DFT results

According to r2SCAN, orthorhombic strontium lead hafnium oxide (SrPbHf2O6) (space group Imm2) has a transverse speed of sound in a polycrystal of 3.091 km/s and an elastic Debye temperature of 428.8 K. At the MACE-MPA-0 (machine-learned potential) level, monoclinic yttrium indium copper oxide (Y2InCu3O6) (space group C2/m) shows a transverse speed of sound in a polycrystal of 2.542 km/s and an elastic Debye temperature of 342.2 K. According to PBEsol, triclinic CaAg2SiSe3S (space group P1) (remark: doubtful: it relaxed to a cell whose proportions differ from the given one's by over 8%) has a transverse speed of sound in a polycrystal of 1.540 km/s and an elastic Debye temperature of 182.5 K. According to PET-OMat-S (machine-learned potential), monoclinic ordered Hf0.5Zr2Ti0.5Sn (space group C2/m) has a transverse speed of sound in a polycrystal of 1.911 km/s and an elastic Debye temperature of 230.0 K. At the SevenNet-l3i5 (machine-learned potential) level, tetragonal ordered CoAlSi0.75Ge0.25 (space group I4mm) shows a transverse speed of sound in a polycrystal of 2.486 km/s and an elastic Debye temperature of 350.5 K. According to PET-OMat-S (machine-learned potential), rhombohedral ordered IrPTe0.25S0.75 (space group R3) has a transverse speed of sound in a polycrystal of 3.494 km/s and an elastic Debye temperature of 454.3 K. At the HSE12 level, monoclinic sodium yttrium bismuth oxide (Na2YBiO4) (space group P2/m) shows a transverse speed of sound in a polycrystal of 2.860 km/s and an elastic Debye temperature of 389.6 K. At the PBEsol level, orthorhombic BeZn4SeTe4 (space group Imm2) shows a transverse speed of sound in a polycrystal of 2.212 km/s and an elastic Debye temperature of 249.3 K. According to PET-OMat-S (machine-learned potential), orthorhombic CsNa2SbSe2S2 (space group Fmm2) has a transverse speed of sound in a polycrystal of 1.507 km/s and an elastic Debye temperature of 156.4 K. At the PBEsol level, monoclinic ScSbO4 (space group P21/c) shows a transverse speed of sound in a polycrystal of 4.211 km/s and an elastic Debye temperature of 612.4 K. According to SevenNet-0 (machine-learned potential), FeNi2Te3 (space group R-3c) has a transverse speed of sound in a polycrystal of 1.413 km/s and an elastic Debye temperature of 181.4 K. According to MACE-MPA-0 (machine-learned potential), cubic nickel palladium zinc arsenide (NiPd3Zn4As4) (space group P-43m) has a transverse speed of sound in a polycrystal of 1.343 km/s and an elastic Debye temperature of 176.1 K. According to MACE-MPA-0 (machine-learned potential), monoclinic La2Bi2O4SeS (space group Pm) has a transverse speed of sound in a polycrystal of 1.744 km/s and an elastic Debye temperature of 211.3 K. According to PET-OMat-S (machine-learned potential), rhombohedral rubidium potassium beryllium phosphide (Rb2K2BeP2) (space group R3m) has a transverse speed of sound in a polycrystal of 1.873 km/s and an elastic Debye temperature of 190.5 K. At the PET-OMat-S (machine-learned potential) level, CdHg2MgSSe3 (space group Pm) shows a transverse speed of sound in a polycrystal of 1.604 km/s and an elastic Debye temperature of 175.6 K. At the PBEsol level, monoclinic ordered CaTe0.6S0.2Se0.2 (space group Cm) shows a transverse speed of sound in a polycrystal of 2.677 km/s and an elastic Debye temperature of 290.5 K.